Calculated properties

compound; case; theory; remark; O 1s core-level binding energy (CLBE, from the surface's pre-adsorption vacuum level, aligned to one measured peak) [eV]; O 1s CLS relative to the substrate component [eV]
amorphous SiO2 with a surface OH density of 4.1 nm⁻²; "O atom (in C4H10O2Si; bonded to C and Si; one of 2 alike) of the adsorbed product of the step O-H* + O-Si(OEt)3* → (O)2Si(OEt)2* + EtOH (earlier: Si(OEt)4 binds at O-H and loses OEt as EtOH), adsorbate coverage of 0.69 per nm²"; HSE06 ΔSCF on r2SCAN+rVV10 geometries; "its lab check passed, but had no case like this; one small patch, and a learned potential made the glass; the surface is metastable, as it has a lower form; the product may have lower forms"; 538.09; -0.08